Calculations on monoclinic SnGeSi6O16 (C2, monoclinic) (+2% biaxial strain in the (010) plane) with PBE+D3(BJ) (remark: doubtful) yield a mh* (harmonic average over directions) of 2.886 mₑ.